compound & space group & case & functional & remark & result \\
\hline
chalcopyrite MgSiAs$_{2}$ & - & rhodium substitutional on magnesium, substitution level 1/16 & r2SCAN & - & lattice constant a 5.909 Å; lattice constant c 10.64 Å; mean distance from the doped site to its 4 nearest neighbours 2.437 Å; change in volume per atom -0.740 % \\
trigonal Ru$_{5}$Rh$_{3}$Co$_{4}$ & P3m1, #156 & platinum substitutional on rhodium (site 3 of 3), dopant: Pt, 16.7% & r2SCAN & - & lattice constant a 2.670 Å; lattice constant c 25.07 Å; mean distance from the doped site to its 12 nearest neighbours 2.700 Å; change in volume per atom 0.589 % \\
trigonal TiCo$_{2}$P$_{2}$ & P$\bar{3}$m1, #164 & iron substitutional on cobalt, dopant: Fe, 8.33% & r2SCAN & - & lattice constant a 3.595 Å; lattice constant c 5.729 Å; mean distance from the doped site to its 4 nearest neighbours 2.150 Å; change in volume per atom 0.063 % \\
monoclinic Ca$_{2}$BN & C2/m, #12 & - & r2SCAN & - & lattice constant a 12.90 Å; lattice constant b 3.571 Å; lattice constant c 9.309 Å \\
hexagonal Mn$_{4}$AuC$_{2}$As & P$\bar{6}$m2, #187 & titanium substitutional on manganese (site 1 of 2), substitution level 1/16 & r2SCAN & - & lattice constant a 3.000 Å; lattice constant c 12.24 Å; mean distance from the doped site to its 3 nearest neighbours 2.118 Å; change in volume per atom 0.958 % \\
monoclinic Nb$_{2}$Co$_{2}$Al & C2/m, #12 & - & r2SCAN & doubtful: a label or description may not fit the structure that was computed & lattice constant a 8.276 Å \\
tetragonal WCo$_{2}$Al & P4/mmm, #123 & - & r2SCAN & - & lattice constant a 2.707 Å; lattice constant c 6.552 Å; density 11.37 g/cm³; mean distance to the nearest neighbour 2.477 Å; shortest distance between two atoms 2.432 Å \\
orthorhombic La$_{3}$IrAu & Cmcm, #63 & - & r2SCAN & - & lattice constant a 4.203 Å; lattice constant b 13.43 Å; lattice constant c 10.77 Å \\